Computed values

a single Cu adatom on Ta(110) with Au in a quarter of its top layer; r²SCAN+rVV10 (remark: the added element's arrangement is assumed); distance to the nearest Ta atom (at its lowest site): 2.54 Å; height above the clean surface's outermost atom (at its lowest site): 1.69 Å; Bader charge (at its lowest site): -0.32 e; magnitude of its Hirshfeld spin moment (at its lowest site): 0.00 μB